DFT results

Within HSE, AlKTe2 (I-42d, No. 122) is found to have an enthalpy of formation of -0.9 eV/atom.

Zr3O (P6322) was studied in GGA-PBEsol, where its enthalpy of formation equals -1.5 eV/atom.

Within r²SCAN, ScHfCoAs2 (R3m) is found to have an enthalpy of formation of -1.1 eV/atom.

Within GGA-PBE, MoLa2O6 (I-42m, No. 121) is found to have an enthalpy of formation of -2.9 eV/atom.

Os2CrGe (Fm-3m) was studied in r²SCAN, where its enthalpy of formation equals 0.0 eV/atom.

I-WCu2Se4 was studied in r²SCAN+rVV10, where its enthalpy of formation equals -0.4 eV/atom.

Al2AgCl7 (Cc, No. 9) was studied in r²SCAN+rVV10, where its enthalpy of formation equals -1.6 eV/atom.

Within r²SCAN, ordered LiGa0.5Al0.5O2 (C222_1, No. 20) is found to have an enthalpy of formation of -2.6 eV/atom.

Within r²SCAN, Al5MoBC3 (P3m1, No. 156) (ISPIN = 1) is found to have an enthalpy of formation of -0.1 eV/atom.

IrCsO4 (I4_1/amd, No. 141) was studied in r²SCAN, where its enthalpy of formation equals -0.9 eV/atom.

Within r²SCAN, MnCo4Li3O8 (P-1, No. 2) is found to have an enthalpy of formation of -1.7 eV/atom.

KNbF5 (C2/c) was studied in r²SCAN, where its enthalpy of formation equals -3.2 eV/atom.